| crystal | symmetry | case | method | electron effective mass [m₀] |
|---|---|---|---|---|
| C10H8N6 | P21/c | +2.25% shear strain between [100] and [010] | r2SCAN+D4 | 4.54 |